First-principles data

With r²SCAN, we obtain for Y5IrPd4 (P4/mmm) an interband contribution to ε2 at 0.5 eV of 30, an interband contribution to ε2 at 0.75 eV of 10, an interband contribution to ε2 at 1 eV of 9.4, an interband contribution to ε2 at 1.25 eV of 14, an interband contribution to ε2 at 1.5 eV of 13 and an interband contribution to ε2 at 2 eV of 8.5. Calculations on Sr2MgNiIn6 (P-3m1) with r²SCAN yield an interband contribution to ε2 at 3 eV of 13 and an interband contribution to ε2 at 5 eV of 4.2. With r²SCAN, we obtain for Ru2Rh9Pt (P4/mmm) an interband contribution to ε2 at 0.5 eV of 270, an interband contribution to ε2 at 0.75 eV of 115, an interband contribution to ε2 at 1 eV of 74, an interband contribution to ε2 at 1.25 eV of 60, an interband contribution to ε2 at 1.5 eV of 50 and an interband contribution to ε2 at 2 eV of 34. With r²SCAN, we obtain for MgPdPt (Pnma) an interband contribution to ε2 at 3 eV of 11 and an interband contribution to ε2 at 5 eV of 5.5. Calculations on Al2Ag2Y (I4/mmm, No. 139) with r²SCAN yield an interband contribution to ε2 at 0.5 eV of 47, an interband contribution to ε2 at 0.75 eV of 33, an interband contribution to ε2 at 1 eV of 28, an interband contribution to ε2 at 1.25 eV of 15, an interband contribution to ε2 at 1.5 eV of 11 and an interband contribution to ε2 at 2 eV of 6.8. With r²SCAN, we obtain for Zn5Pd3Sr2 (Ibam, No. 72) an interband contribution to ε2 at 0.5 eV of 70, an interband contribution to ε2 at 0.75 eV of 47, an interband contribution to ε2 at 1 eV of 36, an interband contribution to ε2 at 1.25 eV of 30, an interband contribution to ε2 at 1.5 eV of 24 and an interband contribution to ε2 at 2 eV of 12. Calculations on Ti2CeSrO6 (I-42m, No. 121) with r2SCAN+U yield an interband contribution to ε2 at 0.5 eV of 1.5, an interband contribution to ε2 at 0.75 eV of 1.0, an interband contribution to ε2 at 1 eV of 1.0, an interband contribution to ε2 at 1.25 eV of 0.92, an interband contribution to ε2 at 1.5 eV of 0.88 and an interband contribution to ε2 at 2 eV of 0.31. With r²SCAN, we obtain for YCe2N3 (Immm, No. 71) an interband contribution to ε2 at 0.5 eV of 17, an interband contribution to ε2 at 0.75 eV of 10, an interband contribution to ε2 at 1 eV of 7.3, an interband contribution to ε2 at 1.25 eV of 5.0, an interband contribution to ε2 at 1.5 eV of 3.3 and an interband contribution to ε2 at 2 eV of 5.8. Calculations on CuPdScY (F-43m, No. 216) with r²SCAN yield an interband contribution to ε2 at 0.5 eV of 41, an interband contribution to ε2 at 0.75 eV of 19, an interband contribution to ε2 at 1 eV of 12, an interband contribution to ε2 at 1.25 eV of 7.0, an interband contribution to ε2 at 1.5 eV of 7.4 and an interband contribution to ε2 at 2 eV of 8.1. Calculations on YLa2Te4 (Imma, No. 74) with r2SCAN+rVV10 yield an interband contribution to ε2 at 3 eV of 5.3 and an interband contribution to ε2 at 5 eV of 8.9. Calculations on LaAu4Al (Cmmm) with r²SCAN yield an interband contribution to ε2 at 0.5 eV of 87, an interband contribution to ε2 at 0.75 eV of 47, an interband contribution to ε2 at 1 eV of 27, an interband contribution to ε2 at 1.25 eV of 20, an interband contribution to ε2 at 1.5 eV of 16 and an interband contribution to ε2 at 2 eV of 9.7. Calculations on Ge5Se4S (C2/m, No. 12) with r²SCAN yield an interband contribution to ε2 at 0.5 eV of 8.3, an interband contribution to ε2 at 0.75 eV of 15, an interband contribution to ε2 at 1 eV of 23, an interband contribution to ε2 at 1.25 eV of 37, an interband contribution to ε2 at 1.5 eV of 51 and an interband contribution to ε2 at 2 eV of 61. Calculations on MgAu6Ge (P4/mmm) with r²SCAN yield an interband contribution to ε2 at 3 eV of 10 and an interband contribution to ε2 at 5 eV of 5.8. Calculations on AlTi4Si7 (I-4m2, No. 119) with r²SCAN yield an interband contribution to ε2 at 3 eV of 20 and an interband contribution to ε2 at 5 eV of 16. With r²SCAN, we obtain for InCu4Zr (F-43m, No. 216) an interband contribution to ε2 at 0.5 eV of 17, an interband contribution to ε2 at 0.75 eV of 8.2, an interband contribution to ε2 at 1 eV of 26, an interband contribution to ε2 at 1.25 eV of 71, an interband contribution to ε2 at 1.5 eV of 53 and an interband contribution to ε2 at 2 eV of 31. Calculations on Sn4Cs3Br12 (Im-3m, No. 229) with r2SCAN+rVV10 yield an interband contribution to ε2 at 3 eV of 4.9 and an interband contribution to ε2 at 5 eV of 3.2. Calculations on PtRhZr6 (R-3, No. 148) with r²SCAN yield an interband contribution to ε2 at 3 eV of 12 and an interband contribution to ε2 at 5 eV of 9.0. Calculations on CuPd6Co (P4/mmm, No. 123) with r²SCAN yield an interband contribution to ε2 at 3 eV of 10 and an interband contribution to ε2 at 5 eV of 5.2. Calculations on Mo5V2Nb5 (C2/m, No. 12) with r²SCAN yield an interband contribution to ε2 at 0.5 eV of 116, an interband contribution to ε2 at 0.75 eV of 66, an interband contribution to ε2 at 1 eV of 40, an interband contribution to ε2 at 1.25 eV of 32, an interband contribution to ε2 at 1.5 eV of 28 and an interband contribution to ε2 at 2 eV of 27. Calculations on Zn2PtCo (Fm-3m, No. 225) with r²SCAN yield an interband contribution to ε2 at 0.5 eV of 35, an interband contribution to ε2 at 0.75 eV of 47, an interband contribution to ε2 at 1 eV of 58, an interband contribution to ε2 at 1.25 eV of 42, an interband contribution to ε2 at 1.5 eV of 31 and an interband contribution to ε2 at 2 eV of 16. Calculations on Zn2Cu2La3As4 (P-3m1, No. 164) with r²SCAN yield an interband contribution to ε2 at 3 eV of 12 and an interband contribution to ε2 at 5 eV of 11. Calculations on YCuSi2 (P21/m) with r²SCAN yield an interband contribution to ε2 at 0.5 eV of 67, an interband contribution to ε2 at 0.75 eV of 52, an interband contribution to ε2 at 1 eV of 43, an interband contribution to ε2 at 1.25 eV of 33, an interband contribution to ε2 at 1.5 eV of 29 and an interband contribution to ε2 at 2 eV of 24. With r²SCAN, we obtain for Ga5Sc3 (Cmcm, No. 63) an interband contribution to ε2 at 0.5 eV of 82, an interband contribution to ε2 at 0.75 eV of 52, an interband contribution to ε2 at 1 eV of 43, an interband contribution to ε2 at 1.25 eV of 32, an interband contribution to ε2 at 1.5 eV of 22 and an interband contribution to ε2 at 2 eV of 18. Calculations on GaAuCu2 (Pmmn, No. 59) with r²SCAN yield an interband contribution to ε2 at 3 eV of 11 and an interband contribution to ε2 at 5 eV of 5.9. With r²SCAN, we obtain for CuAu4Al (Cmmm) an interband contribution to ε2 at 0.5 eV of 69, an interband contribution to ε2 at 0.75 eV of 43, an interband contribution to ε2 at 1 eV of 22, an interband contribution to ε2 at 1.25 eV of 13, an interband contribution to ε2 at 1.5 eV of 11 and an interband contribution to ε2 at 2 eV of 5.6. Calculations on Pd2CuTe2 (Ibam, No. 72) with r²SCAN yield an interband contribution to ε2 at 0.5 eV of 92, an interband contribution to ε2 at 0.75 eV of 56, an interband contribution to ε2 at 1 eV of 36, an interband contribution to ε2 at 1.25 eV of 21, an interband contribution to ε2 at 1.5 eV of 14 and an interband contribution to ε2 at 2 eV of 9.8. With r²SCAN, we obtain for In3Ag2CuMg3 (P-62m, No. 189) an interband contribution to ε2 at 0.5 eV of 125, an interband contribution to ε2 at 0.75 eV of 85, an interband contribution to ε2 at 1 eV of 49, an interband contribution to ε2 at 1.25 eV of 29, an interband contribution to ε2 at 1.5 eV of 23 and an interband contribution to ε2 at 2 eV of 32. Calculations on Pt3RuSc2Si4 (P-4m2, No. 115) with r²SCAN yield an interband contribution to ε2 at 3 eV of 14 and an interband contribution to ε2 at 5 eV of 7.9. Calculations on AuSc (Pnma, No. 62) with r²SCAN yield an interband contribution to ε2 at 0.5 eV of 67, an interband contribution to ε2 at 0.75 eV of 46, an interband contribution to ε2 at 1 eV of 32, an interband contribution to ε2 at 1.25 eV of 25, an interband contribution to ε2 at 1.5 eV of 20 and an interband contribution to ε2 at 2 eV of 14. With r2SCAN+rVV10, we obtain for GaNi2Te3 (P-3m1, No. 164) an interband contribution to ε2 at 0.5 eV of 59, an interband contribution to ε2 at 0.75 eV of 43, an interband contribution to ε2 at 1 eV of 50, an interband contribution to ε2 at 1.25 eV of 47, an interband contribution to ε2 at 1.5 eV of 35 and an interband contribution to ε2 at 2 eV of 21. With r²SCAN, we obtain for In2Nb3ZrC2 (P3m1, No. 156) an interband contribution to ε2 at 0.5 eV of 40, an interband contribution to ε2 at 0.75 eV of 33, an interband contribution to ε2 at 1 eV of 30, an interband contribution to ε2 at 1.25 eV of 26, an interband contribution to ε2 at 1.5 eV of 21 and an interband contribution to ε2 at 2 eV of 19. Calculations on Pd2LaGeP (I4mm, No. 107) with r²SCAN yield an interband contribution to ε2 at 3 eV of 9.0 and an interband contribution to ε2 at 5 eV of 8.0.